We ran r²SCAN+rVV10 on NiBi6Br (Cm) and found that its ratio of the largest to the intermediate principal plasma frequency is 3.4.
We ran r²SCAN+rVV10 on GaSr3GeN2 (P21/m) and found that its ratio of the largest to the intermediate principal plasma frequency is 7.3.
We ran r²SCAN+rVV10 on potassium molybdenum oxide (KMo3O9) (C2/m) and found that its ratio of the largest to the intermediate principal plasma frequency is 4.4.
When Nb3AsTeI5 (Pm) is calculated with derived from a sum over the Fermi surface (r²SCAN on LDA's structure, without spin-orbit coupling), the ratio of the largest to the intermediate principal plasma frequency is 3.2.
When rubidium nickel phosphide (Rb2NiP) (P-3m1) is calculated with r²SCAN+rVV10, the ratio of the largest to the intermediate principal plasma frequency is 11.4.
We ran r²SCAN+rVV10 on La3Si2I2 (Immm) and found that its ratio of the largest to the intermediate principal plasma frequency is 1.7.
We ran r²SCAN+rVV10 on Sr2BaGe2N2 (P21/m) and found that its ratio of the largest to the intermediate principal plasma frequency is 5.6.